First-principles data

Compound  Symmetry  Case  Functional  Remark  Result
SnCuO2  P4mm  sheet, 3 layers  PBE+D3(BJ)  doubtful  density of states within about 0.2 eV of the Fermi level 0.383 states/eV per atom
monoclinic ordered Sn0.25Si0.75O2  P2/m, No. 10  -  DFT-PBE  -  lattice constant a 4.352 Å; lattice constant b 2.830 Å; lattice constant c 8.853 Å
trigonal ordered Sc0.5Al0.5N  P3m1, No. 156  Si_{Al} (site 2 of 3), with 11.1% silicon  DFT-PBEsol  -  calculated widest gap near the Fermi level 2.999 eV; calculated gap between filled and empty levels 0.000 eV
Y2ScInN4  R-3m  -  DFT-PBE  doubtful: it includes the strain energy of another functional's geometry  formation energy -1.23 eV/atom